Computed values

Q: What does r2SCAN give for the Sn3CuAu2 (10-10) surface [P-3m1, #164] (11.1 Å slab) (remark: doubtful: it includes the strain energy of another functional's geometry)?
A: The surface formation energy is 0.7 J m⁻².

Task: estimate the PBE result for the CuCa2O2Cl2 (100) surface [I4/mmm, #139] (5.7 Å slab).
Answer: surface formation energy 0.9 J m⁻²

Task: estimate the PBEsol result for the NaC (110) surface [I41/acd, #142] (11.8 Å slab).
Answer: surface formation energy 0.5 J m⁻²

Task: estimate the PBEsol result for the GaAlInAs3 (110) surface [C2221, #20] (11.0 Å slab).
Answer: surface formation energy 1.1 J m⁻²

Q: What does LDA give for the NbPS (001) surface [Immm, #71] (18.0 Å slab) (remark: doubtful: it includes the strain energy of another functional's geometry)?
A: The surface formation energy is 1.6 J m⁻².

Q: What does PBE give for the ordered AlP0.5As0.5 (11-20) surface [R3m, #160] (6.0 Å slab)?
A: The surface formation energy is 0.8 J m⁻².

Task: estimate the PBEsol result for the alpha-quartz GeO2 (0001) surface [P3121, #152] (5.7 Å slab).
Answer: surface formation energy 1.8 J m⁻²

Task: estimate the SevenNet-l3i5 (machine-learned potential) result for the ordered Mg0.8Zn0.2O (001) surface [Immm, #71] (22.6 Å slab).
Answer: surface formation energy 2.0 J m⁻²